Relaxed structures from a DFT study of Mg on Al's site at the As core of the 90° Shockley partial in AlAs (F-43m)

They can include metastable forms and reference structures, such as a clean host or a free molecule. Learned potentials proposed many of the starting structures, and made any amorphous part.

The defect in the dipole's cell (Al287As288Mg, net moment 1 μB), relaxed in r2SCAN:
576
Lattice="19.6482 -19.728 0.0167 22.0094 19.728 -0.0284 0 0 16.0645" pbc="T T T"
Al 22.73 -16.023 0.013
As 22.633 -13.562 0.007
As 10.992 -10.254 0.017
Al 20.303 -9.45 0.003
As 20.339 -6.987 0.002
As 27.23 -7.003 0.004
Al 22.658 -6.161 0.001
Al 29.541 -6.21 0.024
Al 8.608 -6.128 0.016
As 29.612 -3.754 0.026
As 36.269 -3.794 -0.004
As 8.516 -3.67 0.017
Al 3.811 -2.864 0.01
Al 18.211 -2.871 -0.003
Al 1.101 0.417 0.015
Al 7.925 0.405 0.045
As 35.484 2.844 0.006
As 21.205 2.875 -0.006
Al 23.54 3.709 -0.004
Al 16.697 3.763 0
As 30.655 6.139 0.022
As 16.761 6.202 0.007
As 23.644 6.169 -0.001
Al 19.058 7.006 0.001
Al 25.977 6.981 0.007
Al 32.995 6.984 -0.001
As 12.156 9.427 -0.007
As 26.004 9.448 0
As 19.071 9.455 0.007
Al 14.457 10.229 0.033
Al 21.372 10.284 -0.003
Al 28.329 10.28 0.01
As 21.325 12.743 -0.007
As 28.299 12.746 -0.007
Al 16.716 13.489 -0.002
Al 23.632 13.566 -0.012
As 23.512 16.026 -0.024
Al 18.876 16.833 -0.023
As 3.441 -0.417 0.076
Al 30.677 3.655 0.109
As 14.424 12.673 0.084
Al 31.93 -2.981 0.227
Al 13.974 0.621 0.251
As 32.459 -0.595 0.712
Al 11.649 0.613 1.354
As 34.766 -0.617 1.721
As 12.258 -3.577 1.856
As 28.815 -0.547 1.945
Al 24.375 0.421 1.936
As 10.971 2.936 1.923
As 16.979 -16.843 2.01
Al 19.29 -16.017 2.017
As 19.175 -13.559 2.014
As 26.066 -13.526 1.992
Al 14.499 -12.734 2.016
Al 21.484 -12.74 2.014
As 14.489 -10.257 2.011
As 21.448 -10.281 2.01
As 28.337 -10.273 1.998
Al 23.753 -9.455 2.011
Al 30.652 -9.515 2.012
Al 9.83 -9.398 2.031
Al 16.822 -9.44 2.014
As 30.641 -7.085 2.021
As 16.861 -6.971 2.017
As 23.777 -7.002 2.008
As 9.842 -6.904 2.02
Al 19.197 -6.159 2.012
Al 26.086 -6.2 2.007
Al 12.191 -6.063 1.951
As 26.167 -3.75 2
As 5.031 -3.671 2.025
As 19.329 -3.697 2.015
Al 35.127 -3.038 2.018
Al 21.67 -2.861 2.003
Al 28.464 -2.946 2.012
Al 14.7 -2.819 1.98
As 15.277 -0.425 2.049
As 22.019 -0.411 1.984
Al 17.55 0.412 2.023
Al 39.318 0.431 1.971
As 4.227 2.868 1.999
As 17.776 2.87 2.005
As 24.709 2.872 1.992
Al 20.082 3.706 2.007
Al 27.09 3.665 2.003
Al 34.21 3.652 2.012
Al 6.486 3.756 1.963
Al 13.235 3.804 1.966
As 27.153 6.141 2.009
As 34.183 6.139 1.996
As 13.3 6.235 2.005
As 20.186 6.164 2.008
Al 8.711 7.019 1.956
Al 15.608 6.993 2.012
Al 22.497 6.998 2.008
Al 29.498 6.964 2.044
As 15.616 9.433 2.032
As 22.526 9.46 2.006
As 29.517 9.453 2.018
Al 17.911 10.258 2.015
Al 24.845 10.287 2.007
As 17.867 12.709 2.016
As 24.812 12.752 1.999
Al 20.156 13.551 2.001
Al 27.131 13.593 2.003
As 20.036 16.009 1.986
Al 22.323 16.85 1.983
As 21.995 19.305 1.99
Al 32.924 -6.275 2.131
Al 7.354 -2.795 2.058
Al 4.645 0.424 2.059
As 31.853 2.893 2.121
As 7.027 -0.346 2.186
As 32.861 -3.841 2.29
Mg 31.088 0.475 2.595
As 11.8 -0.394 3.665
Al 11.196 -2.767 3.922
As 38.101 -0.42 3.916
Al 27.707 0.375 3.878
Al 35.707 0.417 3.858
Al 9.856 3.8 3.938
As 20.448 -16.853 4.024
Al 22.746 -16.026 4.028
As 15.683 -13.563 4.019
As 22.632 -13.57 4.022
Al 18.007 -12.741 4.021
Al 24.927 -12.743 4.015
As 10.995 -10.264 4.034
As 17.981 -10.277 4.019
As 24.883 -10.294 4.017
Al 20.302 -9.458 4.019
Al 27.186 -9.496 4.01
Al 13.32 -9.399 4.012
As 27.18 -7.061 4.018
As 20.34 -6.996 4.017
As 13.339 -6.908 3.99
Al 29.495 -6.336 4.029
Al 22.656 -6.165 4.015
Al 15.699 -6.127 4.022
Al 8.684 -6.012 4.031
As 29.464 -3.925 4.014
As 36.278 -3.77 4.043
As 15.803 -3.658 4.028
As 22.777 -3.707 4.011
As 8.715 -3.494 4.035
Al 3.795 -2.872 4.024
Al 18.187 -2.858 4.02
Al 25.097 -2.882 4.005
As 3.465 -0.418 4.032
As 25.385 -0.428 3.985
Al 1.134 0.422 4.004
Al 14.089 0.402 4.003
Al 20.924 0.421 4.024
As 28.253 2.813 4.021
As 14.329 2.868 3.957
As 21.215 2.874 4.012
As 35.455 2.868 3.995
As 7.565 3.01 3.997
Al 16.629 3.693 3.998
Al 23.552 3.705 4.002
Al 37.792 3.699 3.984
As 16.727 6.149 4.017
As 9.858 6.239 3.958
As 23.656 6.171 4.01
Al 12.155 7.025 4.002
Al 19.032 6.975 4.012
Al 25.99 6.994 4.011
Al 32.998 6.972 4.012
As 19.058 9.43 4.017
As 12.151 9.456 4.017
As 26.027 9.47 4.011
Al 14.465 10.213 4.044
Al 21.36 10.27 4.013
Al 28.357 10.32 4.018
As 21.318 12.73 4.008
As 28.361 12.809 4.005
Al 16.718 13.504 4.032
Al 23.624 13.558 4.004
As 23.501 16.017 3.992
Al 18.872 16.856 3.982
As 18.58 -0.415 4.069
Al 30.674 3.647 4.109
As 30.653 6.132 4.085
As 14.446 12.645 4.086
Al 31.665 -3.031 4.324
Al 8.049 0.613 4.272
As 31.12 -0.671 4.973
Al 10.385 0.629 5.351
As 28.802 -0.641 5.822
As 34.782 -0.481 5.913
Al 39.297 0.419 5.927
As 10.974 2.954 5.926
Al 13.253 3.748 5.949
As 16.962 -16.852 6.021
Al 19.281 -16.027 6.029
As 19.168 -13.567 6.032
As 26.066 -13.523 6.039
Al 14.513 -12.725 6.026
Al 21.479 -12.747 6.031
As 14.492 -10.253 6.016
As 21.442 -10.288 6.029
As 28.339 -10.276 6.02
Al 23.748 -9.463 6.022
Al 30.648 -9.502 6.045
Al 9.829 -9.403 6.041
Al 16.826 -9.443 6.025
As 16.866 -6.979 6.019
As 23.767 -7.012 6.026
As 9.841 -6.909 6.036
Al 19.202 -6.165 6.024
Al 26.076 -6.223 6.027
Al 12.188 -6.073 6.018
As 26.133 -3.777 6.028
As 5.013 -3.698 6.023
As 19.334 -3.706 6.019
As 12.247 -3.582 6.016
Al 28.44 -3.056 6.018
Al 21.674 -2.868 6.022
Al 35.117 -2.944 6.033
Al 7.328 -2.816 6.026
As 22.023 -0.42 6.031
Al 24.346 0.435 6.008
As 4.226 2.875 6.027
As 17.74 2.866 6.016
As 24.693 2.883 6.016
Al 20.067 3.695 6.014
Al 27.061 3.686 6.002
Al 34.277 3.692 6.043
Al 6.492 3.759 6.028
As 13.293 6.19 5.998
As 20.175 6.156 6.02
As 27.141 6.157 6.025
As 34.199 6.161 6.019
Al 8.715 7.012 5.979
Al 15.598 6.978 6.023
Al 22.492 6.987 6.016
As 15.611 9.421 6.05
As 22.522 9.45 6.019
As 29.51 9.472 6.037
Al 17.911 10.24 6.026
Al 24.841 10.275 6.017
As 17.877 12.689 6.026
As 24.805 12.738 6.01
Al 20.158 13.554 6.013
Al 27.123 13.572 6.008
As 20.037 16.017 5.992
Al 22.326 16.856 5.997
As 22.006 19.315 5.972
As 30.642 -7.069 6.055
Al 32.949 -6.314 6.117
Al 14.659 -2.826 6.055
As 6.799 -0.409 6.131
As 15 -0.371 6.138
Al 4.507 0.417 6.078
Al 17.399 0.421 6.057
Al 29.478 6.991 6.064
As 32.915 -3.886 6.207
As 31.951 2.832 6.168
Al 32.568 0.44 6.539
As 10.354 -0.384 7.693
Al 10.861 -2.807 7.944
Al 27.917 0.405 7.93
Al 35.953 0.389 7.872
Al 9.879 3.787 7.937
As 20.44 -16.854 8.039
Al 22.737 -16.022 8.045
As 15.68 -13.56 8.039
As 22.635 -13.562 8.039
Al 18.006 -12.737 8.041
Al 24.922 -12.698 8.032
As 17.977 -10.272 8.038
As 24.899 -10.251 8.033
Al 20.3 -9.454 8.037
Al 27.21 -9.453 8.027
Al 13.323 -9.436 8.03
As 13.364 -6.959 8.007
As 20.338 -6.991 8.037
As 27.231 -7.002 8.036
Al 15.715 -6.159 8.031
Al 22.658 -6.164 8.036
Al 8.617 -6.12 8.047
As 36.276 -3.797 8.022
As 8.532 -3.655 8.047
As 15.846 -3.696 8.027
As 22.783 -3.701 8.035
Al 3.816 -2.863 8.041
Al 18.209 -2.878 8.031
Al 25.106 -2.868 8.03
As 18.562 -0.431 8.027
As 25.533 -0.421 7.967
As 38.263 -0.436 7.967
Al 1.107 0.418 8.04
Al 20.891 0.423 8.018
As 28.246 2.849 8.006
As 35.477 2.827 8.035
As 7.636 2.888 8.016
As 21.199 2.874 8.025
As 14.355 3.03 8.012
Al 16.68 3.746 8.027
Al 23.538 3.711 8.021
Al 37.799 3.703 8.014
As 9.858 6.221 7.986
As 16.744 6.187 8.035
As 23.64 6.17 8.029
Al 12.163 6.99 8.009
Al 19.049 6.995 8.03
Al 25.975 6.982 8.033
Al 32.989 6.966 8.03
As 12.158 9.424 8.024
As 19.065 9.447 8.037
As 26.005 9.45 8.031
Al 21.368 10.279 8.027
Al 28.33 10.285 8.044
As 21.324 12.739 8.022
As 28.304 12.755 8.026
Al 16.721 13.484 8.029
Al 23.632 13.565 8.019
As 23.516 16.025 8.005
Al 18.882 16.828 8.006
As 10.988 -10.269 8.052
Al 29.543 -6.215 8.057
As 29.609 -3.751 8.054
As 3.449 -0.416 8.103
Al 7.991 0.43 8.086
Al 30.641 3.628 8.12
As 30.651 6.116 8.068
Al 14.463 10.213 8.064
As 14.435 12.653 8.114
Al 14.077 0.633 8.192
Al 31.929 -3.016 8.26
As 32.499 -0.615 8.815
Al 11.525 0.64 9.564
As 34.802 -0.621 9.791
As 12.25 -3.597 9.901
As 16.983 -16.844 10.04
Al 19.294 -16.015 10.047
As 19.176 -13.558 10.046
As 26.067 -13.521 10.024
Al 14.478 -12.767 10.049
Al 21.486 -12.737 10.046
As 14.475 -10.282 10.044
As 21.453 -10.278 10.042
As 28.339 -10.274 10.031
Al 16.812 -9.454 10.048
Al 30.655 -9.522 10.044
Al 23.759 -9.448 10.043
As 23.79 -6.992 10.041
Al 19.193 -6.166 10.046
Al 26.101 -6.184 10.04
Al 12.187 -6.085 9.988
As 26.196 -3.724 10.035
Al 21.667 -2.864 10.039
Al 14.679 -2.849 10.013
As 28.848 -0.478 9.983
As 22.006 -0.412 10.022
Al 17.503 0.421 10.043
Al 24.361 0.426 9.974
Al 39.327 0.431 9.991
As 4.234 2.871 10.031
As 17.757 2.873 10.037
As 24.696 2.876 10.025
As 10.964 2.978 9.966
Al 34.198 3.578 10.047
Al 20.074 3.705 10.035
Al 27.07 3.675 10.035
Al 6.49 3.763 10.002
Al 13.242 3.814 10.035
As 27.144 6.146 10.04
As 34.15 6.079 10.031
As 13.297 6.239 10.04
As 20.178 6.163 10.039
Al 8.712 7.017 9.993
Al 22.492 6.998 10.038
As 22.523 9.46 10.038
Al 17.912 10.253 10.047
Al 24.843 10.286 10.038
As 17.87 12.705 10.047
As 24.813 12.753 10.031
Al 20.159 13.547 10.032
Al 27.132 13.597 10.035
As 20.04 16.005 10.016
Al 22.327 16.848 10.012
As 21.998 19.303 10.01
Al 9.826 -9.407 10.064
As 30.645 -7.091 10.051
As 16.854 -6.982 10.051
As 9.836 -6.911 10.054
As 5.036 -3.665 10.057
As 19.326 -3.702 10.05
Al 35.153 -3.055 10.054
Al 28.507 -2.937 10.053
Al 7.361 -2.79 10.089
As 15.183 -0.423 10.088
Al 4.657 0.427 10.082
Al 15.611 6.987 10.05
Al 29.49 6.958 10.079
As 15.617 9.426 10.067
As 29.513 9.448 10.051
Al 32.937 -6.308 10.159
As 7.053 -0.337 10.206
As 31.764 2.782 10.182
As 32.891 -3.874 10.3
Al 31.079 0.407 10.525
As 11.813 -0.413 11.776
As 38.138 -0.424 11.945
Al 27.709 0.408 11.945
Al 35.763 0.418 11.911
Al 24.928 -12.739 12.049
As 24.886 -10.29 12.049
Al 27.189 -9.492 12.043
Al 13.316 -9.41 12.046
As 27.186 -7.055 12.049
As 20.344 -6.995 12.048
As 13.337 -6.917 12.027
Al 22.661 -6.163 12.047
As 29.491 -3.922 12.046
As 22.787 -3.704 12.042
Al 25.108 -2.879 12.041
Al 11.182 -2.797 11.969
As 3.456 -0.419 12.044
As 25.398 -0.423 12.01
Al 1.131 0.422 12.024
Al 20.89 0.423 12.046
As 14.332 2.878 12.014
As 21.206 2.874 12.04
As 35.46 2.86 12.033
As 7.561 3.016 12.036
Al 16.635 3.697 12.048
Al 23.544 3.708 12.036
Al 37.798 3.699 12.013
Al 9.851 3.802 12.02
As 9.858 6.239 11.997
As 23.65 6.173 12.042
Al 12.156 7.023 12.047
Al 19.033 6.975 12.049
Al 25.984 6.994 12.048
Al 32.992 6.956 12.048
As 26.024 9.469 12.043
Al 21.36 10.269 12.047
Al 28.353 10.321 12.049
As 21.317 12.729 12.041
As 28.357 12.809 12.037
Al 23.623 13.557 12.036
As 23.5 16.016 12.023
Al 18.883 16.849 12.016
As 20.448 -16.852 12.052
Al 22.746 -16.023 12.059
As 15.681 -13.565 12.052
As 22.633 -13.568 12.053
Al 18.007 -12.741 12.052
As 10.991 -10.277 12.064
As 17.982 -10.278 12.051
Al 20.304 -9.457 12.05
Al 29.503 -6.339 12.059
Al 15.694 -6.128 12.054
Al 8.68 -6.016 12.066
As 36.289 -3.777 12.083
As 15.794 -3.655 12.063
As 8.705 -3.496 12.072
Al 3.794 -2.871 12.056
Al 18.179 -2.859 12.051
As 18.533 -0.411 12.09
Al 14.092 0.42 12.106
As 28.22 2.835 12.067
As 30.649 6.11 12.11
As 16.727 6.151 12.057
As 19.057 9.43 12.052
As 12.153 9.454 12.051
Al 14.469 10.208 12.081
As 14.452 12.639 12.124
Al 16.725 13.497 12.065
Al 30.635 3.623 12.187
Al 31.703 -3.047 12.306
Al 8.038 0.619 12.313
As 31.187 -0.628 12.84
Al 10.349 0.618 13.441
As 28.877 -0.621 13.83
As 34.83 -0.478 13.937
As 14.494 -10.252 14.05
As 16.867 -6.976 14.049
As 19.334 -3.703 14.047
Al 21.673 -2.866 14.049
As 22.013 -0.417 14.043
Al 24.338 0.437 14.03
Al 39.312 0.422 13.965
As 10.986 2.942 13.982
As 24.686 2.885 14.05
Al 13.27 3.743 14.031
Al 20.07 3.696 14.049
As 13.294 6.188 14.039
Al 8.713 7.013 14.018
As 24.801 12.737 14.043
Al 20.159 13.554 14.048
Al 27.119 13.57 14.042
As 20.038 16.016 14.031
Al 22.327 16.856 14.031
As 22.017 19.316 14.003
As 16.965 -16.851 14.051
Al 19.282 -16.026 14.059
As 19.17 -13.565 14.062
As 26.063 -13.523 14.072
Al 14.515 -12.725 14.061
Al 21.482 -12.745 14.062
As 21.446 -10.285 14.06
As 28.339 -10.274 14.052
Al 23.752 -9.458 14.055
Al 30.649 -9.501 14.078
Al 9.829 -9.403 14.07
Al 16.827 -9.441 14.056
As 30.643 -7.068 14.087
As 23.775 -7.005 14.057
As 9.839 -6.909 14.069
Al 32.945 -6.298 14.142
Al 19.202 -6.162 14.053
Al 26.086 -6.212 14.06
Al 12.187 -6.069 14.054
As 26.158 -3.763 14.058
As 5.005 -3.702 14.056
As 12.246 -3.577 14.059
Al 28.473 -3.043 14.05
Al 35.121 -2.941 14.068
Al 7.315 -2.811 14.067
Al 14.659 -2.8 14.094
As 6.748 -0.411 14.14
Al 4.473 0.414 14.098
Al 17.378 0.421 14.106
As 4.216 2.875 14.059
As 17.752 2.865 14.055
Al 27.052 3.69 14.065
Al 34.278 3.692 14.079
Al 6.483 3.759 14.071
As 20.178 6.157 14.055
As 27.139 6.16 14.06
As 34.2 6.162 14.054
Al 15.599 6.98 14.067
Al 22.493 6.988 14.052
Al 29.478 6.993 14.09
As 15.611 9.424 14.09
As 22.522 9.45 14.053
As 29.509 9.472 14.061
Al 17.912 10.241 14.062
Al 24.84 10.273 14.052
As 17.878 12.689 14.063
As 32.907 -3.867 14.231
As 14.995 -0.353 14.226
As 31.953 2.826 14.198
Al 32.613 0.433 14.524
As 10.215 -0.409 15.721
Al 35.963 0.403 15.913
As 13.368 -6.95 16.039
Al 10.832 -2.79 15.971
As 25.534 -0.42 15.974
As 38.272 -0.43 16.001
Al 20.902 0.424 16.043
Al 27.934 0.392 15.992
As 28.273 2.843 16.044
As 7.629 2.879 16.046
Al 37.802 3.71 16.043
Al 9.879 3.775 15.992
As 9.856 6.215 16.017
Al 12.16 6.992 16.047
As 20.434 -16.855 16.072
As 15.689 -13.552 16.071
Al 18.011 -12.733 16.071
Al 24.92 -12.7 16.066
As 17.981 -10.267 16.069
As 24.898 -10.252 16.065
Al 27.208 -9.452 16.059
Al 13.328 -9.424 16.061
Al 15.718 -6.149 16.061
As 15.85 -3.691 16.055
As 22.783 -3.698 16.06
Al 25.108 -2.866 16.057
As 18.583 -0.429 16.052
As 14.412 3.017 16.052
